First-principles data

Q: What does B3LYP-D4/C-PCM with 12 explicit outer waters give for [GeF2(OH)2(H2O)2](aq) (oct., spin mult. 1)?
A: The average first-shell Ge–F distance is 1.856 Å, the average Ge–OH bond length is 1.837 Å, the mean bond length ⟨Ge–O_w⟩ is 1.971 Å, the number of H-bonds donated by the solute to the outer waters is 5 and the count of accepted hydrogen bonds from outer-sphere water is 5.